First-principles data

Crystal  Space group  Functional  Remark  Result
Ca2GeO4 (dicalcium germanate)  Fddd, no. 70  r2SCAN  -  rate of change of the band gap with pressure 39.4 meV/GPa; calculated bandgap volume deformation potential αV -3.95 eV; calculated change in the smallest direct energy gap per unit volumetric strain -3.72 eV; bulk modulus of elasticity 100 GPa
B6 O16 Si2 Sr3  P-1, no. 2  r2SCAN  -  rate of change of the band gap with pressure 81.9 meV/GPa; calculated bandgap volume deformation potential αV -7.55 eV; calculated change in the smallest direct energy gap per unit volumetric strain -7.47 eV; bulk modulus of elasticity 92.1 GPa
Al2 Mn1 O8 W1  Cmmm, no. 65  r²SCAN+U  -  rate of change of the band gap with pressure 7.4 meV/GPa; calculated bandgap volume deformation potential αV -1.61 eV; calculated change in the smallest direct energy gap per unit volumetric strain -1.61 eV; relative change in magnetic moment per unit volumetric strain, (dM/M)/(dV/V) 0.42; bulk modulus of elasticity 218 GPa
C20H18N4NiO6  P-1, no. 2  r²SCAN+rVV10  -  rate of change of the band gap with pressure -94.4 meV/GPa; calculated bandgap volume deformation potential αV 1.85 eV; calculated change in the smallest direct energy gap per unit volumetric strain 1.66 eV; bulk modulus of elasticity 19.6 GPa
C7H8N2O2  P-1, no. 2  r²SCAN+rVV10  -  rate of change of the band gap with pressure -140 meV/GPa; calculated bandgap volume deformation potential αV 1.54 eV; calculated change in the smallest direct energy gap per unit volumetric strain 0.36 eV; bulk modulus of elasticity 11.0 GPa
Ge2 Mg1 Ni1 O6  C2/c, no. 15  r²SCAN+U  -  rate of change of the band gap with pressure 3.7 meV/GPa; calculated bandgap volume deformation potential αV -0.51 eV; calculated change in the smallest direct energy gap per unit volumetric strain -0.51 eV; relative change in magnetic moment per unit volumetric strain, (dM/M)/(dV/V) 0.01; bulk modulus of elasticity 135 GPa
SrO2 (strontium dioxide)  C2/c, no. 15  r2SCAN  -  rate of change of the band gap with pressure 43.8 meV/GPa; calculated bandgap volume deformation potential αV -2.67 eV; bulk modulus of elasticity 61.0 GPa
N2 Sr1 Zn2  P-3m1, no. 164  r2SCAN  -  rate of change of the band gap with pressure 38.0 meV/GPa; calculated bandgap volume deformation potential αV -4.64 eV; calculated change in the smallest direct energy gap per unit volumetric strain -4.64 eV; bulk modulus of elasticity 122 GPa
Cu1 Nd1 Se2  P21/c, no. 14  r2SCAN  4f levels left out  rate of change of the band gap with pressure -4.5 meV/GPa; calculated bandgap volume deformation potential αV 0.30 eV; calculated change in the smallest direct energy gap per unit volumetric strain 0.30 eV; bulk modulus of elasticity 66.7 GPa
CaMn2ZrO6  R3  r²SCAN+U  -  rate of change of the band gap with pressure -30.4 meV/GPa; calculated bandgap volume deformation potential αV 4.16 eV; calculated change in the smallest direct energy gap per unit volumetric strain 4.78 eV; relative change in magnetic moment per unit volumetric strain, (dM/M)/(dV/V) 0.14; bulk modulus of elasticity 137 GPa
Ba1 K1 Mn1 O4  Pnma, no. 62  r²SCAN+U  -  rate of change of the band gap with pressure 10.7 meV/GPa; calculated bandgap volume deformation potential αV -0.58 eV; relative change in magnetic moment per unit volumetric strain, (dM/M)/(dV/V) 0.10; bulk modulus of elasticity 53.7 GPa
Cd2 Mg1 S3  Imm2, no. 44  r2SCAN  -  rate of change of the band gap with pressure 50.2 meV/GPa; calculated bandgap volume deformation potential αV -3.02 eV; calculated change in the smallest direct energy gap per unit volumetric strain -3.02 eV; bulk modulus of elasticity 60.2 GPa
Cu2 Fe1 Ir1 O4  P-3m1, no. 164  r²SCAN+U  -  rate of change of the band gap with pressure 0.1 meV/GPa; calculated bandgap volume deformation potential αV -0.02 eV; calculated change in the smallest direct energy gap per unit volumetric strain -0.78 eV; relative change in magnetic moment per unit volumetric strain, (dM/M)/(dV/V) 0.08; bulk modulus of elasticity 163 GPa
Ruddlesden–Popper Nd2Ti2O5S2  -  r2SCAN  4f levels left out  rate of change of the band gap with pressure 4.2 meV/GPa; calculated bandgap volume deformation potential αV -0.56 eV; calculated change in the smallest direct energy gap per unit volumetric strain -0.56 eV; bulk modulus of elasticity 133 GPa
Ag1 O8 S2 V1  C2/m, no. 12  r²SCAN+U  -  rate of change of the band gap with pressure -4.0 meV/GPa; calculated bandgap volume deformation potential αV 0.13 eV; calculated change in the smallest direct energy gap per unit volumetric strain 0.13 eV; relative change in magnetic moment per unit volumetric strain, (dM/M)/(dV/V) 0.04; bulk modulus of elasticity 31.3 GPa
C5H4O3N2  Cmc21  r²SCAN+rVV10  -  rate of change of the band gap with pressure -11.0 meV/GPa; calculated bandgap volume deformation potential αV 0.22 eV; calculated change in the smallest direct energy gap per unit volumetric strain 0.70 eV; bulk modulus of elasticity 20.4 GPa